compound & case & method & remark & S 2p3/2 core-level shift with respect to C-bound S in gaseous COS [eV] & S 2p3/2 initial-state shift vs. C-bound S in COS(g) [eV] & S 2p3/2 final-state shift (screening part only) vs. C-bonded S in COS(g) [eV] \\
\hline
H-terminated Si(100)-(2×1) (one H per dimer atom) & S atom (in COS; bonded to C, and to Si of the surface) of reacted COS (inserted into a surface Si-Si bond), coverage 0.85 per nm² & r2SCAN ΔSCF on r2SCAN+rVV10 geometries & not checked against measurements; other products may be lower & -3.91 & -0.81 & -3.10 \\